[r2SCAN+rVV10] SiO2(101) surface (α-cristobalite) bearing 4.9 OH/nm² as single silanols, reaction O-H* + Ni(acac)2 → O-Ni(acac)* + Hacac (first ligand exchange), 1.63 nm² cell: product-state bond length of the newly formed Ni–O bond = 1.83 Å